Compound  Case  Method  Remark  Mean high-frequency relative permittivity
germanium-doped tetragonal-phase Hf0.5Zr0.5O2 (P42/nmc), doping level 6.25% of cation sites  stress-free, one quasi-random Hf15Zr15Ge2O64 cell  DFT-LDA  not checked against measurements; the cell is held, and may deform if free  5.34